{"formula": "tetragonal Al2Pt2Sr", "sg": "I4/mmm, No. 139", "xc": "DFT-r2SCAN", "elastic constant (C11) [GPa]": 139, "elastic constant (C12) [GPa]": 72.0, "elastic constant (C13) [GPa]": 79.8, "elastic constant (C33) [GPa]": 131, "elastic constant (C44) [GPa]": 44.2, "elastic constant (C66) [GPa]": 29.3}
{"formula": "VO(OH)2", "sg": "C2/c", "xc": "r2SCAN+U+rVV10", "elastic constant (C46) [GPa]": 8.0}